## ordered In0.5Al0.5P [P-4m2, #115], Mn substituting for In
DFT-HSE06 results
remark: this method missed its lab check
highest stable defect charge state: 0.00 e
minimum stable charge state: -1 e

## zinc-blende AlP, Bi substituting for Al
DFT-HSE06 results
highest stable defect charge state: 2 e
minimum stable charge state: 0.00 e

## ordered PbZr0.5Ti0.5O3 [R3m, #160], Bi substituting for Ti
DD-RSH-CAM results
remark: this method missed its lab check
highest stable defect charge state: 1 e
minimum stable charge state: -1 e

## YAG (Y3Al5O12), Cd substituting for Al, site 16a, first coordination shell 6 × O, average site–O distance 1.92 Å
DD-RSH-CAM results
remark: a lower state may be missing; a further charge may be stable; this method missed its lab check
highest stable defect charge state: 1 e
minimum stable charge state: -1 e

## ferroelectric LiNbO3 [R3c], Sc on Li's site
DD-RSH-CAM results
remark: a further charge may be stable
highest stable defect charge state: 2 e
minimum stable charge state: 0.00 e

## zinc-blende BP [F-43m], K on B's site
DD-RSH-CAM results
highest stable defect charge state: 1 e
minimum stable charge state: -2 e

## ZnInGaO4 [R3m, #160], interstitial Pt
DFT-HSE06 results
remark: a further charge may be stable; a lower state may be missing; this method missed its lab check
highest stable defect charge state: 4 e
minimum stable charge state: 0.00 e

## alpha-AlF3 [R-3c, #167], Er substituting for Al
DD-RSH-CAM results
highest stable defect charge state: 1 e
minimum stable charge state: 0.00 e